DFT results

| compound | symmetry | method | total magnetic moment per atom [μB per atom] |
|---|---|---|---|
| monoclinic tantalum(V) oxide | C2 | r²SCAN+rVV10 | 0.00 |
| cubic HfTi3Ir4GeSb3 | P-43m | r²SCAN | 0.00 |
| orthorhombic Ba9Cd4Sb8Te | Pbam | r²SCANh | 0.00 |
| TlV3O9 | Cc | r²SCAN+rVV10 | 0.00 |
| cubic TiOS | P213 | r²SCAN+U | 0.00 |
| monoclinic calcium orthovanadate | C2/m | r²SCAN+rVV10 | 0.00 |
| triclinic Tl2Hg4AlBr3Cl6 | P-1 | HSEsol | 0.00 |
| trigonal Ge6W8Mo3As6Te6Se2S14 | P3 | r²SCAN+rVV10 | 0.00 |
| cubic Zn4Be3Si3O13 | P-43n | r²SCAN | 0.00 |
| cubic RuBi3 | Im-3 | r²SCAN | 0.00 |
| tetragonal Rb2PbZnS4 | I-42m | r²SCAN | 0.00 |
| rhombohedral Ba7Zr6TiO21 | R-3 | r²SCAN | 0.00 |
| hexagonal NaC6 | P-6m2 | r²SCAN | 0.00 |
| Al6TeO12 | P-1 | HSE06 | 0.00 |
| tetragonal vanadia | P4/nmm | r²SCAN | 0.00 |
| tetradymite-type Sb2Te2Se | R-3m | r²SCAN+rVV10 | 0.00 |